Calculated properties

ordered BaMg2Sn1.5Ge0.5 [C222], substitutional Au on the Mg site (site 3 of 3), site fraction 1/12 | vdW-DF2 (remark: doubtful: it includes the strain energy of another functional's geometry) | energy of substitution: 0.3 eV
NiMoNb2 [P4/mmm], substitutional Ta on the Nb site, site fraction 1/16 | PBEsol (remark: doubtful: the result may have an error that comes from the set-up or the analysis) | energy of substitution: -0.2 eV
SnS2 [I4_1/amd], substitutional Ge on the S site, site fraction 1/16 | HSE06 (remark: doubtful: it includes the strain energy of another functional's geometry) | energy of substitution: 2.9 eV
Ga2Sr3As4 [C2/c], substitutional La on the Sr site (6-fold site), site fraction 1/12 | HSE06 (remark: doubtful: it includes the strain energy of another functional's geometry) | energy of substitution: 0.3 eV
GeBi4Te7 [P-3m1], Br substituting for Te (site 3 of 4), 1 in 21 | HSE06 (remark: doubtful: it includes the strain energy of another functional's geometry) | energy of substitution: 0.1 eV
YNa2KCl6 [R3], substitutional Se on the Cl site (site 1 of 2), site fraction 1/18 | HSE06 | energy of substitution: 3.0 eV
HgAg2SiS2Se2 [C2], substitutional As on the Se site, site fraction 1/8 | r²SCAN+D3(BJ) (remark: doubtful: it includes the strain energy of another functional's geometry) | energy of substitution: 1.3 eV
Al7AgCa2 [P4mm], substitutional Pb on the Ag site, site fraction 1/4 | PBEsol (remark: doubtful) | energy of substitution: 1.1 eV